{"formula": "Cs3FeI3Br2F", "sg": "Pc", "xc": "r2SCAN+U", "formation energy from the elements [eV atom⁻¹]": -1.58}
{"formula": "BeMnF6 (beryllium manganese fluoride)", "sg": "Imm2", "xc": "r2SCAN+U", "formation energy from the elements [eV atom⁻¹]": -2.83}
{"formula": "Li2Zn6FeGaO8(CO3)2", "sg": "Pc", "xc": "r2SCAN+U", "formation energy from the elements [eV atom⁻¹]": -1.79}
{"formula": "intermetallic RhIrAl2", "sg": "P4/mmm", "xc": "r2SCAN", "formation energy from the elements [eV atom⁻¹]": -1.10}
{"formula": "Zr6Si (zirconium silicide)", "sg": "Fmmm", "xc": "r2SCAN", "formation energy from the elements [eV atom⁻¹]": -0.32}
{"formula": "SiI4", "sg": "Pbcn", "xc": "r2SCAN", "formation energy from the elements [eV atom⁻¹]": -0.43, "observed": "SiI4 (Pa-3): formation enthalpy = -189.5 kJ/mol (298 K)"}
{"formula": "MgGeO3", "sg": "P63/mmc", "xc": "r2SCAN", "formation energy from the elements [eV atom⁻¹]": -2.17, "observed": "MgGeO3 (phase not stated): formation enthalpy = -1208.3 kJ/mol, or -2.5046 eV/atom (298 K)"}
{"formula": "VSb3S6", "sg": "P21/m", "xc": "r2SCAN+rVV10", "formation energy from the elements [eV atom⁻¹]": -0.51}
{"formula": "hexagonal Rb2GeF6", "sg": "P63mc", "xc": "r2SCAN", "formation energy from the elements [eV atom⁻¹]": -3.00}
{"formula": "beta-KrF2", "xc": "r2SCAN+rVV10", "formation energy from the elements [eV atom⁻¹]": -0.14, "observed": "KrF2 (solid): formation enthalpy = 18.8 kJ/mol (298 K)"}
{"formula": "calcite-type FeBO3", "sg": "R-3c", "xc": "r2SCAN+U+rVV10", "formation energy from the elements [eV atom⁻¹]": -2.20}
{"formula": "C40 CrSi2", "xc": "r2SCAN", "formation energy from the elements [eV atom⁻¹]": -0.25, "observed": "formation enthalpy = -80 kJ/mol (298 K)"}
{"formula": "LaGa3O3 (lanthanum gallium oxide)", "sg": "Pc", "xc": "r2SCAN", "formation energy from the elements [eV atom⁻¹]": -2.05}
{"formula": "NiV2O5 (nickel vanadium oxide)", "sg": "C2/c", "xc": "r2SCAN+U", "formation energy from the elements [eV atom⁻¹]": -2.17}
{"formula": "CoPdAs (cobalt palladium arsenide)", "sg": "P-62m", "xc": "r2SCAN", "formation energy from the elements [eV atom⁻¹]": -0.19}
{"formula": "Mn3InGaAs4 (manganese indium gallium arsenide)", "sg": "Cmmm", "xc": "r2SCAN+rVV10", "formation energy from the elements [eV atom⁻¹]": -0.13}